First-principles data

r²SCAN+rVV10 predicts that Ba2InRh in Cm has a mass density of 5.21 g/cc.
DFT-r2SCAN gives AgNiS2 in R-3m (remark: elastically unstable) a mass density of 5.38 g/cc.